| Formula | Case | Method | Remark | Result |
|---|---|---|---|---|
| self-trapped holes (a peroxide at charge +2) in amorphous InGaZnO4 | mean over sites at the top of the valence band | HSE06 (relaxed in HSE06) | a learned potential made the glass; not checked against measurements, and a related check on crystals missed | trap depth Ec − Et (+2/0) 1.71 eV; trap depth Ec − Et (+2/+1) 1.40 eV; trap depth Ec − Et (+1/0) 2.02 eV; trap level Et − Ev (+2/0) 0.83 eV; trap level Et − Ev (+2/+1) 1.14 eV; trap level Et − Ev (+1/0) 0.52 eV |
| fluorine-on-oxygen substitutional defect in amorphous indium-gallium-zinc oxide (In:Ga:Zn molar ratio of 5:1:3) | at an O position whose bonds measured 1.90 and 2.10 Å to Zn and 2.11 and 2.15 Å to In before the defect was created | HSE06 (relaxed in HSE06) | a learned potential made the glass; not checked against measurements; one site in one model | trap depth Ec − Et (+1/-1) -1.37 eV |
| amorphous Ga2O3 with one O atom replaced by N | Ga–O bond distances of 1.90, 1.90 and 1.98 Å at this oxygen site before the defect is introduced | HISS | a learned potential made the glass; not checked against measurements, and a related check on crystals missed; a single hole may be bound too weakly; one site in one model | trap depth Ec − Et (+1/0) 2.69 eV; trap depth Ec − Et (0/-1) 1.72 eV; trap level Et − Ev (+1/0) 2.03 eV; trap level Et − Ev (0/-1) 2.99 eV |
| an interstitial O2 molecule in amorphous Ga-Zn oxide (Ga:Zn = 1:5) | at a site beside a void where it rests at charge 0 as a triplet O2 molecule, with O bonded to Zn at 2.49 Å, and O bonded to no metal | r2SCAN meta-GGA | a learned potential made the glass; not checked against measurements, and a related check on crystals missed; one site in one model | trap depth Ec − Et (0/-2) 0.23 eV; trap depth Ec − Et (0/-1) 0.27 eV; trap depth Ec − Et (-1/-2) 0.19 eV |